DFT results

Calculations on rhombohedral Sc₆MoO₁₂ (#148) with DFT-r2SCAN yield a centre wavenumber of the strongest Raman band of 804 cm⁻¹, a strongest Raman peak area as % of total spectral area of 39, an absolute Raman efficiency of the dominant peak of 720 ×10⁻⁹ per cm per sr, a total Raman efficiency S_tot of 1900 ×10⁻⁹ per cm per sr and a directionally averaged high-frequency permittivity of 5.12.

With r2SCAN+rVV10 and r2SCAN, we obtain for orthorhombic Sr₂SnS₄ (#40) a centre wavenumber of the strongest Raman band of 338 cm⁻¹, a strongest Raman peak area as % of total spectral area of 41, an absolute Raman efficiency of the dominant peak of 1400 ×10⁻⁹ per cm per sr, a total Raman efficiency S_tot of 3400 ×10⁻⁹ per cm per sr and a directionally averaged high-frequency permittivity of 4.82.

Calculations on orthorhombic Sr₂MgP₂ (#36) with r2SCAN+rVV10 and r2SCAN yield a centre wavenumber of the strongest Raman band of 114 cm⁻¹, a strongest Raman peak area as % of total spectral area of 30, an absolute Raman efficiency of the dominant peak of 330 ×10⁻⁹ per cm per sr, a total Raman efficiency S_tot of 1100 ×10⁻⁹ per cm per sr and a directionally averaged high-frequency permittivity of 6.87.

Calculations on Li(H2SeO3)(HSeO3) (Pc) with DFT-r2SCAN yield a centre wavenumber of the strongest Raman band of 804 cm⁻¹, a strongest Raman peak area as % of total spectral area of 13, an absolute Raman efficiency of the dominant peak of 130 ×10⁻⁹ per cm per sr, a total Raman efficiency S_tot of 970 ×10⁻⁹ per cm per sr and a directionally averaged high-frequency permittivity of 2.97.

With DFT-r2SCAN, we obtain for normal spinel magnesium orthostannate (#227) a centre wavenumber of the strongest Raman band of 726 cm⁻¹, a strongest Raman peak area as % of total spectral area of 68, an absolute Raman efficiency of the dominant peak of 350 ×10⁻⁹ per cm per sr, a total Raman efficiency S_tot of 520 ×10⁻⁹ per cm per sr and a directionally averaged high-frequency permittivity of 3.51.

With DFT-r2SCAN, we obtain for orthorhombic KSr(BH₄)₃ (#33) a centre wavenumber of the strongest Raman band of 2367 cm⁻¹, a strongest Raman peak area as % of total spectral area of 35, an absolute Raman efficiency of the dominant peak of 190 ×10⁻⁹ per cm per sr, a total Raman efficiency S_tot of 540 ×10⁻⁹ per cm per sr and a directionally averaged high-frequency permittivity of 2.47.

Calculations on triclinic La₄As₂O₄S₅ (#1) with DFT-r2SCAN yield a centre wavenumber of the strongest Raman band of 385 cm⁻¹, a strongest Raman peak area as % of total spectral area of 9, an absolute Raman efficiency of the dominant peak of 540 ×10⁻⁹ per cm per sr, a total Raman efficiency S_tot of 6000 ×10⁻⁹ per cm per sr and a directionally averaged high-frequency permittivity of 5.76.

With DFT-r2SCAN, we obtain for orthorhombic RbBe₂B₂O₄(BO₃) (#31) a centre wavenumber of the strongest Raman band of 389 cm⁻¹, a strongest Raman peak area as % of total spectral area of 8, an absolute Raman efficiency of the dominant peak of 3.7 ×10⁻⁹ per cm per sr, a total Raman efficiency S_tot of 45 ×10⁻⁹ per cm per sr and a directionally averaged high-frequency permittivity of 2.42.